{"compound": "clean RuAl(110)", "system": "surface Ru atom (bonded to H, 6 Al and 4 Ru, and to C of the adsorbate; level with the adsorbate-free surface's top heavy atom) beside reacted HfCp(NMe2)3 (split into C11H22HfN3 (on Al and Ru) and H (on Ru)), coverage 1.00 × 10¹⁴ cm⁻²", "method": "r2SCAN ΔSCF on r2SCAN+rVV10 geometries", "remark": "its lab check passed, but had no case like this; other products may be lower", "core-level Ru 3d5/2 binding-energy shift (relative to the substrate's own line) [eV]": -0.02, "initial-state part of the Ru 3d5/2 shift (relative to the substrate's own line) [eV]": 0.04, "final-state (screening) part of the Ru 3d5/2 shift (relative to the substrate's own line) [eV]": -0.06}